α-aluminum oxide in R-3c, #167, Ru_Al center, in its lowest form at each charge by hybrid DFT (HSE06) (remark: not checked against measurements) -> acceptor level (0/−1) above E_v 4.36 eV, linear pressure coefficient of ε(0/-1) − E_VBM 10 meV/GPa, pressure coefficient of the energy separation from the (0/-1) level up to the CBM 41 meV/GPa
HfO2 (hafnia) in Pca21, #29, Cu_Hf center by r2SCAN with HSE06 band edges (remark: less sure for a partly filled d or f shell; the host's gap may be too narrow; this method missed its lab check) -> transition level (+1/−1) above E_v 1.03 eV, transition level (+1/−1) below E_c 5.06 eV, double acceptor level (−1/−2) above E_v 1.94 eV, double acceptor level (−1/−2) below E_c 4.14 eV, triple acceptor level (−2/−3) above E_v 3.85 eV, triple acceptor level (−2/−3) below E_c 2.24 eV